Simulation summary

r²SCAN gives WCo2 (C2/m) a DOS near EF (about ±0.2 eV) of 1.011 states/eV per atom.

AM05 gives Ba2PtNiO6 (R-3) (on the lattice of Sr2PtNiO6) a DOS near EF (about ±0.2 eV) of 0.865 states/eV per atom, a spin polarisation in the vicinity of the Fermi level of -13.23 % and a largest local spin magnetic moment μ_spin of 0.576 Bohr magnetons.

LDA gives Nb1 Pt1 S3 Se1 (P3m1) a DOS near EF (about ±0.2 eV) of 0.404 states/eV per atom.

r²SCAN predicts that Zr2Mo2C3N (R-3m) has a DOS near EF (about ±0.2 eV) of 0.362 states/eV per atom.

vdW-DF2 predicts that HfPtTe4 (P2/m) (on the lattice of TiPtTe4) has a DOS near EF (about ±0.2 eV) of 0.362 states/eV per atom.

r²SCAN predicts that ZrNi2 (Fd-3m) has a DOS near EF (about ±0.2 eV) of 0.942 states/eV per atom.

PBEsol gives Al1 Cr1 (Pm-3m) (remark: not the ground state) a DOS near EF (about ±0.2 eV) of 0.530 states/eV per atom, a ⟨vF⟩ of 3.778 10⁵ m/s, a spin polarisation in the vicinity of the Fermi level of -23.10 %, a shear modulus (VRH average) of 97.62 GPa, an E_VRH of 237.5 GPa and a single-crystal elastic constant C11 of 221.4 GPa.

v2-sregTM predicts that IrCo2Cu2Al (Imm2) (at 3 GPa) has a DOS near EF (about ±0.2 eV) of 0.798 states/eV per atom, a spin polarisation in the vicinity of the Fermi level of -34.91 % and a largest local spin magnetic moment μ_spin of 1.487 Bohr magnetons.

r2SCAN+rVV10 predicts that CuO (Cmce) (+1.5% shear strain between [010] and [100]) has a DOS near EF (about ±0.2 eV) of 0.647 states/eV per atom, a ΔE vs. the undeformed cell of 0.202 meV per atom and a shear stress σs of 0.287 GPa.

HSE06 gives WAu3 (Pmmn) a DOS near EF (about ±0.2 eV) of 0.798 states/eV per atom.

HSEsol predicts that Mo1 Ta1 W2 (Fm-3m) has a DOS near EF (about ±0.2 eV) of 0.309 states/eV per atom.

PBEsol predicts that ordered GaTe0.5S0.5 (P4/mmm) has a DOS near EF (about ±0.2 eV) of 0.338 states/eV per atom and a ⟨vF⟩ of 8.833 10⁵ m/s.

SOGGA predicts that Co1 Pd2 Pt4 (R3m) has a DOS near EF (about ±0.2 eV) of 1.431 states/eV per atom, a spin polarisation in the vicinity of the Fermi level of -12.76 % and a largest local spin magnetic moment μ_spin of 1.987 Bohr magnetons.

r2SCAN+D4 predicts that Ga2 In1 N1 Sb2 (Cm) has a DOS near EF (about ±0.2 eV) of 0.140 states/eV per atom.

PBEsol gives Co1 Hf6 Te2 (P-62m) a DOS near EF (about ±0.2 eV) of 0.541 states/eV per atom, a shear modulus (VRH average) of 73.26 GPa, an E_VRH of 186.2 GPa, a single-crystal elastic constant C11 of 226.1 GPa, a single-crystal elastic constant C12 of 94.18 GPa and a single-crystal elastic constant C13 of 90.31 GPa.

r²SCAN predicts that Sr4PdAu3 (Pmm2) (-0.75% uniaxial strain along [001]) (remark: doubtful) has a DOS near EF (about ±0.2 eV) of 0.467 states/eV per atom.

HISS gives Co1 Ni4 Pt3 (Imm2) ((100) biaxial strain, ε = -1%) (remark: doubtful: the cells may be in different spin or electronic states, so their differences needn't come from the stated change) a DOS near EF (about ±0.2 eV) of 0.249 states/eV per atom, a spin polarisation in the vicinity of the Fermi level of -30.74 % and a largest local spin magnetic moment μ_spin of 2.483 Bohr magnetons.

PBEsol gives Cu3 V1 (Fm-3m) a DOS near EF (about ±0.2 eV) of 0.549 states/eV per atom, a ⟨vF⟩ of 2.834 10⁵ m/s, a shear modulus (VRH average) of 59.87 GPa, an E_VRH of 161.9 GPa and a Voigt-Reuss-Hill Poisson ratio ν_VRH of 0.352.

WC predicts that LaMnIn5 (P4/mmm) (-1% biaxial strain in the (100) plane) has a DOS near EF (about ±0.2 eV) of 0.598 states/eV per atom, a spin polarisation in the vicinity of the Fermi level of -27.10 % and a largest local spin magnetic moment μ_spin of 2.963 Bohr magnetons.

r²SCAN predicts that CoCrF6 (R-3) has a DOS near EF (about ±0.2 eV) of 0.641 states/eV per atom, a spin polarisation in the vicinity of the Fermi level of -100 % and a largest local spin magnetic moment μ_spin of 3.107 Bohr magnetons.

mBEEF predicts that MoPt3Si5 (P3m1) has a DOS near EF (about ±0.2 eV) of 0.483 states/eV per atom.

TPSS gives Co1 Mg2 Sn1 (P6_3/mmc) a DOS near EF (about ±0.2 eV) of 0.566 states/eV per atom.

r²SCAN gives RhNiZnGa (F-43m) (+3.6% biaxial strain in the (110) plane) a DOS near EF (about ±0.2 eV) of 0.420 states/eV per atom, a ⟨vF⟩ of 5.206 10⁵ m/s, a ΔE vs. the undeformed cell of 23.62 meV per atom and an avg. in-plane stress (+ = tension) of 7.825 GPa.

HSE06 predicts that Ti2Au3 (Cmcm) (on the lattice of Ti2Pd3) has a DOS near EF (about ±0.2 eV) of 0.322 states/eV per atom, a spin polarisation in the vicinity of the Fermi level of 23.58 % and a largest local spin magnetic moment μ_spin of 0.802 Bohr magnetons.

v2-sregTM predicts that Au1 W3 (Pm-3n) (uniaxial strain ∥ [111]: +0.8%) (remark: doubtful) has a DOS near EF (about ±0.2 eV) of 0.630 states/eV per atom.

r²SCAN gives La4Au3Pb (Pmm2) a DOS near EF (about ±0.2 eV) of 0.918 states/eV per atom, a shear modulus (VRH average) of 15.47 GPa, an E_VRH of 42.91 GPa, a Voigt-Reuss-Hill Poisson ratio ν_VRH of 0.387, an isotropic aggregate VP of 2.961 km s⁻¹ and a S-wave velocity of the polycrystalline material of 1.272 km s⁻¹.

PBEsol predicts that Nb2AlC MAX phase (P63/mmc) (+2.4% shear strain between [1-100] and [11-20]) has a DOS near EF (about ±0.2 eV) of 0.396 states/eV per atom, a ΔE vs. the undeformed cell of 2.935 meV per atom and a shear stress σs of 2.728 GPa.

r²SCAN predicts that Co1 In1 Ni1 Sb1 (Pmma) ((100) biaxial strain, ε = -1.5%) has a DOS near EF (about ±0.2 eV) of 0.578 states/eV per atom, a spin polarisation in the vicinity of the Fermi level of -28.27 % and a largest local spin magnetic moment μ_spin of 1.066 Bohr magnetons.

rVV10 gives Nb1 Sn1 (I4/mmm) a DOS near EF (about ±0.2 eV) of 0.828 states/eV per atom and a ⟨vF⟩ of 3.381 10⁵ m/s.

TM predicts that Mn2 Rh3 Sb1 (P-3m1) has a DOS near EF (about ±0.2 eV) of 0.461 states/eV per atom, a spin polarisation in the vicinity of the Fermi level of 13.91 % and a largest local spin magnetic moment μ_spin of 3.835 Bohr magnetons.

PBEsol predicts that Cs2TcFCl5 (I4mm) has a DOS near EF (about ±0.2 eV) of 1.587 states/eV per atom, a shear modulus (VRH average) of 5.81 GPa, an E_VRH of 14.92 GPa, a single-crystal elastic constant C11 of 17.13 GPa, a single-crystal elastic constant C12 of 6.11 GPa and a single-crystal elastic constant C13 of 9.67 GPa.

r²SCAN predicts that ZrAu6Al (P4/mmm) has a DOS near EF (about ±0.2 eV) of 0.553 states/eV per atom.